DFT results

r2SCAN+rVV10 predicts that the band of the O-H stretch of OH bonded to two Al (one mode per cell) at the reacting site before the step O-SiMe3* + TiCl4 → O-TiCl3* + SiMe3Cl (earlier: SiMe3(NMe2) binds at O-H and loses NMe2 as HNMe2) on hydroxylated (0001) surface of α-Al2O3 at a bridging OH coverage of 15.3 nm⁻² (computational cell 1.4 nm² in area) (remark: such values missed their lab check in r2SCAN+rVV10) has a wave number (harmonic) of 3800 cm-1, an anharmonic wavenumber estimated from a Morse potential of 3612 cm-1 and a harmonic frequency of the deuterated isotopologue (D replacing H) of 2765 cm-1. rev-vdW-DF2 predicts that the band of the umbrella of SiH3 bonded to O (mixed with the antisymmetric deformation of SiH3 bonded to O; one mode per cell) at the reacting site before the step O-H* + O-SiH3* → (O)2SiH2* + H2 (earlier: SiH3(NiPr2) binds at O-H and loses NiPr2 as HNiPr2) on amorphous InGaZnO4 surface with 6.9 OH groups per nm² (computational cell 1.2 nm² in area) (remark: such values missed their lab check in r2SCAN+rVV10; one small patch, and a learned potential made the glass) has a wave number (harmonic) of 946 cm-1. PBEsol predicts that the band of the antisymmetric C-H stretch of CH3 bonded to Si (6 modes per cell) at the reacting site after the step SiMe3(NMe2) → SiMe3* + NMe2* on Ru(0001), with a quarter layer of O in hcp hollows (2×2) (1.0 nm² cell) (remark: such values missed their lab check in r2SCAN+rVV10; the product may have lower forms) has an intensity-weighted band center in the harmonic approximation of 3033 cm-1. PBEsol predicts that the band of the C-C stretch of CH3 bonded to C (mixed with the rock of CH3 bonded to C; the higher in wavenumber of 2 such; one mode per cell) at the reacting site after the step N-H* + Hf(NEtMe)4 → N-Hf(NEtMe)3* + HNEtMe on NH2/H-terminated Si(100)-(2×1) (one of each per dimer, all NH2 on the same side of the dimer row) (computational cell 1.2 nm² in area) (remark: the product may have lower forms) has a wave number (harmonic) of 1038 cm-1. r2SCAN+rVV10 predicts that the band of the rock of CH3 bonded to C (mixed with the rock of CH3 bonded to N; C-C stretch of CH3 bonded to C; the higher in wavenumber of 2 such; 4 modes per cell) at the reacting site after the step O-H* + Hf(NEtMe)4 → O-Hf(NEtMe)3* + HNEtMe on OH/H-terminated Ge(100)-(2×1) (one of each per dimer, all OH on the same side of the dimer row) (computational cell 1.3 nm² in area) (remark: the product may have lower forms) has an intensity-weighted band center in the harmonic approximation of 1082 cm-1. rev-vdW-DF2 predicts that the band of the C-O stretch of O bonded to C and two Mo (the 3rd highest in wavenumber of 3 such; one mode per cell) at the reacting site after the step Ru(dmbd)(CO)3 → Ru(dmbd)(CO)2* + CO* (dmbd = 2,3-dimethylbutadiene) on Mo(110) (clean) (computational cell 1.1 nm² in area) (remark: such values missed their lab check in r2SCAN+rVV10; the product may have lower forms) has a wave number (harmonic) of 1077 cm-1. PBEsol at r2SCAN's lattice predicts that a defect pair of P replacing Si and N replacing O (P_Si–N_O) in zirconium silicate in I41/amd, no. 141 (charge +1, Cs symmetry, local vibrational mode: the only one) (remark: its lab check passed, but had no case like this; may lie within the host's longitudinal optical band) has a wave number within the harmonic approximation of 1089 cm-1. r2SCAN+rVV10 predicts that the band of the antisymmetric Ir-O stretch of O bonded to three Ir (2 modes per cell) at the reacting site after the step OH* → O* + H* (earlier: OH is adsorbed alone) on Ir(111) (clean) (computational cell 1.0 nm² in area) (remark: such values missed their lab check in r2SCAN+rVV10; the product may have lower forms) has an intensity-weighted band center in the harmonic approximation of 377 cm-1 and a harmonic frequency of the deuterated isotopologue (D replacing H) of 377 cm-1. RPBE at r2SCAN's lattice predicts that a vacancy of Zn next to interstitial H in ZnTe in F-43m (charge -1, C3v symmetry, local vibrational mode: the highest of 2, mainly a stretch of Te-H) has a harmonic vibrational frequency (64-site supercell, single k-point) of 1896 cm-1. r2SCAN+rVV10 gives the band of the O-H stretch of weakly hydrogen-bonded OH bonded to Hf and Si (one mode per cell) at the reacting site after the step B-O-H* + Hf(NMe2)4 → B-O-Hf(NMe2)3* + HNMe2 (earlier: BCl3 binds at O-H and loses Cl as HCl, then H2O replaces the grafted group's Cl with OH, releasing HCl (twice)) on SiO2(101) (α-cristobalite, 4.9 single silanols/nm²) (computational cell 1.6 nm² in area) (remark: such values missed their lab check in r2SCAN+rVV10; the product may have lower forms) a wave number (harmonic) of 3588 cm-1 and a harmonic frequency of the deuterated isotopologue (D replacing H) of 2612 cm-1. HSE06 at r2SCAN's lattice gives a vacancy of Zn next to interstitial H in zinc-blende ZnS in F-43m (charge -1, C3v symmetry, local vibrational mode: the highest of 3, mainly a stretch of S-H) a harmonic vibrational frequency (64-site supercell, single k-point) of 2545 cm-1. rev-vdW-DF2 predicts that the band of the bend of NH bonded to Hf and two Si (the higher in wavenumber of 2 such; one mode per cell) at the reacting site after the step N-H* + Hf(NMe2)4 → N-Hf(NMe2)3* + HNMe2 on a-Si3N4 surface (4.3 NH2 nm⁻², 4.3 NH nm⁻²) (computational cell 1.2 nm² in area) (remark: such values missed their lab check in r2SCAN+rVV10; one small patch, and a learned potential made the glass; the product may have lower forms) has a wave number (harmonic) of 1151 cm-1. RPBE at r2SCAN's lattice gives a defect pair of Na replacing Cd and Ag replacing Cd (Na_Cd–Ag_Cd) in cadmium telluride (charge 0, Cs symmetry, local vibrational mode: the 3rd highest of 4 found about its light atoms) (remark: may lie within the host's longitudinal optical band) a harmonic vibrational frequency (64-site supercell, single k-point) of 169 cm-1. r2SCAN gives Si replacing Ge (Si_Ge) in α-quartz germanium dioxide (charge 0, C2 symmetry, local vibrational mode: the 10th highest of 10, in a phonon gap) (remark: its lab check passed, but had no case like this) a wave number within the harmonic approximation of 370 cm-1 and a harmonic wavenumber for ²⁸Si → ³⁰Si isotopic substitution at the Si atom of the defect of 369 cm-1. RPBE at r2SCAN's lattice predicts that a defect pair of Si replacing Ga and N replacing P (Si_Ga–N_P) in gallium phosphide (charge -1, Cs symmetry, local vibrational mode: the 2nd highest of 8) has a harmonic vibrational frequency (64-site supercell, single k-point) of 560 cm-1. HSE06 at r2SCAN's lattice predicts that a defect pair of Zn replacing Ga and Si replacing Ga (Zn_Ga–Si_Ga) in gallium nitride (charge 0, C1 symmetry, local vibrational mode: the highest of 8, mainly a stretch of N-Si) has a wave number within the harmonic approximation of 837 cm-1.